First-principles data

Crystal  Symmetry  Case  Theory  Remark  Result
clean Si(001)-2×1  -  band of the Si-Si stretch of SiH3 bonded to Si (one mode per cell) at the reacting site after the step Si2H6(g) → Si2H5* + H* (at neighbouring atoms of two dimers in one row (bare Si and bare Ge)), 2.4 nm² cell  r2SCAN+rVV10  the product may have lower forms  harmonic wavenumber 435 cm-1
SiO2(101) (α-cristobalite, 4.9 single silanols/nm²)  -  band of the bend of OH bonded to Si (the lower in wavenumber of 2 such; one mode per cell) at the reacting site before the step Mo(CO)6 → Mo(CO)5* + CO, simulation cell of 1.6 nm²  r2SCAN+rVV10  such values missed their lab check in r2SCAN+rVV10  harmonic wavenumber 906 cm-1; harmonic freq. (deuterated, H → D) 661 cm-1
beta-silicon nitride  P6_3/m  C-vacancy pair (CSi–VN), charge +3, Cs symmetry, local vibrational mode: the highest of 2, mainly a stretch of N-C  r²SCAN  -  harmonic wavenumber 1289 cm-1; harmonic wavenumber ν̃ with the defect's carbon-12 atom replaced by carbon-13 1258 cm-1; harmonic vibrational frequency with one ¹⁴N atom 1.38 Å from the defect's C replaced by ¹⁵N 1280 cm-1
gaseous TaOI⁺  -  doublet, cation of: iodooxotantalum  ωB97X-D3(BJ)  -  harmonic wavenumber of normal mode 1 of 3 in order of increasing frequency 192 cm-1; harmonic wavenumber of normal mode 2 of 3 in order of increasing frequency 271 cm-1; harmonic wavenumber of normal mode 3 of 3 in order of increasing frequency 1101 cm-1
gaseous CoHF2⁺  -  quartet, rearranged, cation of: difluorohydridocobalt  ωB97X-D3(BJ)  -  harmonic wavenumber of normal mode 1 of 6 in order of increasing frequency 76 cm-1; harmonic wavenumber of normal mode 2 of 6 in order of increasing frequency 109 cm-1; harmonic wavenumber of normal mode 3 of 6 in order of increasing frequency 345 cm-1; harmonic wavenumber of normal mode 4 of 6 in order of increasing frequency 406 cm-1; harmonic wavenumber of normal mode 5 of 6 in order of increasing frequency 773 cm-1; harmonic wavenumber of normal mode 6 of 6 in order of increasing frequency 3861 cm-1
4H-silicon carbide  P6_3mc  As-C pair (AsSi–CSi), 4H polytype, charge +1, C1 symmetry, local vibrational mode: the highest of 6 found about its light atoms, mostly of atoms other than the defect's C, in a phonon gap  r²SCAN  its lab check passed, but had no case like this; the defect has a further local mode, which wasn't calculated  harmonic wavenumber 717 cm-1
α-Al2O3  R-3c  C on Al's site next to Zn on Al's site, charge 0, C1 symmetry, local vibrational mode: the 2nd highest of 3  HSE06 at r2SCAN's lattice  its lab check passed, but had no case like this  harmonic wavenumber 1404 cm-1
monoclinic hafnia  -  In-N pair (InHf–NO), charge +1, at a 3-fold site of O, C1 symmetry, local vibrational mode: the only one, mainly a stretch of O-N  PBEsol at r2SCAN's lattice  its lab check passed, but had no case like this  harmonic wavenumber 979 cm-1